{"compound": "Cu2ZnTiO4", "space_group": "No. 12", "method": "r²SCAN", "theoretical Eg^dir [eV]": 1.06}
{"compound": "AsP3", "space_group": "No. 6", "method": "vdW-DF3-opt2", "net magnetization [μB per atom]": 0.00}
{"compound": "W7PoO24", "space_group": "No. 2", "method": "r2SCAN+U", "bulk modulus [GPa]": 54}
{"compound": "La2Ti3O9", "space_group": "No. 165", "system": "(11-20) facet", "method": "r²SCAN", "surface formation energy [J/m²]": 1.17}